We ran r²SCAN+rVV10 on a single Rh adatom on bare CoSi2(111), ending in a Si-Co-Si trilayer (remark: this method missed its lab check on metal adatoms) and found that its E_ad, free-atom reference (negative for exothermic adsorption) is -6.665 eV.